Al4 As3 Ga2 Sb3 (P3m1); GGA-PBEsol; elastic constant C44 28.42 GPa; Poisson's ratio (Hill average) 0.272; Vickers hardness (empirical estimate) 4.775 GPa; longitudinal speed of sound in a polycrystal 4.763 km/s; transverse speed of sound in a polycrystal 2.665 km/s; elastic Debye temperature 298.0 K